Task: estimate the HSE06@PBE result for a nanosheet of tetragonal MgSn₃O₄ [I4mm, No. 107] (2 layers).
Answer: calculated energy gap 2.23 eV

Q: What does HSE06 give for trigonal TiSi₅C₆ [P3m1, No. 156]?
A: The calculated largest spacing between adjacent energy levels near the Fermi level is 1.623 eV and the calculated E_LUMO − E_HOMO is 1.623 eV.

Task: estimate the PBE+D3(BJ) result for monoclinic TaNbWS₆ [Cm, No. 8] (remark: doubtful: the average over energy may be far from the value at the Fermi level itself, and can even change the other way).
Answer: density of electronic states g(E) within roughly 0.4 eV on either side of the Fermi level 0.378 states/eV per atom

Q: What does r2SCAN give for SnGeO4 [P2]?
A: The V/N is 14.6 Å³/atom.

Q: What does r2SCAN give for a Vac_Ge× center (site 4 of 7) in rhombohedral ordered Ge₀.₈₇₅Si₀.₁₂₅ [R3m, No. 160] (32-atom cell, Ge-rich) (remark: doubtful)?
A: The ΔEf is 2.55 eV.

Q: What does PBEsol give for tetragonal TiTaRu₂ [P4/mmm, No. 123]?
A: The density of electronic states g(E) within roughly 0.2 eV on either side of the Fermi level is 0.780 states/eV per atom and the mean magnitude of the group velocity on the Fermi surface is 3.309 10⁵ m/s.

Task: estimate the r2SCAN result for a Vac_K× center in rhombohedral K₂CaC₂O₆ [R-3m, No. 166] (33-atom cell) (remark: doubtful: the moment doesn't fit the electron count, so bands are partly filled on this k-mesh).
Answer: net μ_spin per cell 0.783 Bohr magnetons and maximum local spin moment 0.069 Bohr magnetons

Q: What does PBEsol give for tetragonal Nb₄CrN₅ [I4/mmm, No. 139] (remark: not the ground state)?
A: The V/N is 10.2 Å³/atom.